compound  symmetry  case  method  result
hexagonal HfZrNbN$_{3}$  P$\bar{6}$m2, hexagonal  -  DFT-r2SCAN  cell volume per atom 11.4 Å³/atom
tetragonal Al$_{6}$PAs$_{5}$  P$\bar{4}$m2, tetragonal  P = 3 GPa  PET-OMat-S (machine-learned potential)  cell volume per atom 22.2 Å³/atom
rhombohedral Cd$_{4}$S$_{3}$Te  R3m, rhombohedral  -  DFT-r2SCAN  frequency of the lowest Γ-point optical mode (negative values denote imaginary frequencies) 24.75 cm-1
trigonal Be$_{3}$CdZn$_{2}$Te$_{6}$  P3m1, trigonal  -  PET-OMat-S (machine-learned potential)  second-order elastic constant C$_{44}$ 19.71 GPa; Poisson's ratio (Hill) 0.280; polycrystalline longitudinal elastic wave velocity v$_{l}$ 3.849 km/s; isotropic aggregate V$_{S}$ 2.127 km/s; Debye temperature from elastic wave velocities 234.9 K